DFT (r2SCAN) gives Ti$_{3}$Ni$_{5}$ (P4/mmm, tetragonal) a plasma frequency ω$_{p}$ of 3.85 eV, a square root of the mean-square Fermi velocity of 3.59 ×10⁵ m/s, a figure of merit ρ$_{0λ}$ of 12.4 ×10⁻¹⁶ Ω m², a lowest plasma frequency ω$_{p}$ of 2.24 eV, an ω$_{p}$,max of 4.44 eV and an electrical resistivity times electron mean free path (ρ·λ) for transport along the best axis of 9.31 ×10⁻¹⁶ Ω m².
DFT (r2SCAN) gives Hf$_{4}$NbGa$_{3}$ (I4/mcm, tetragonal) a resistivity × MFP, worst axis of 26.2 ×10⁻¹⁶ Ω m² and a current spin polarisation P of 8 %.
DFT (r2SCAN) gives Ca$_{2}$Ir$_{3}$ZnGe$_{4}$ (P$\bar{4}$m2, tetragonal) a 450 nm reflectance of 45 %, a 550 nm reflectance of 49 %, a 633 nm reflectance of 68 % and a 650 nm reflectance of 70 %.
DFT (r2SCAN) gives Cs$_{2}$Li$_{2}$PuO$_{6}$ (R$\bar{3}$m, rhombohedral) a density-of-states mass of conduction electrons of 46 m₀, a CB effective density of states at 300 K of 7.9e+21 per cm³, an energy of the next conduction band above the lowest one of 1.07 eV, a valence-band hole effective mass of 6.9 m₀, a valence-band density-of-states effective mass of 16 m₀ and an effective DOS N$_{v}$ (T = 300 K) of 1.6e+21 per cm³.